Simulation summary

| Formula | Symmetry | Theory | Theoretical VBM–CBM gap [eV] |
|---|---|---|---|
| NbCu2NaS4 | Ama2 | DD-r2SCANH with spin-orbit coupling | 3.3 |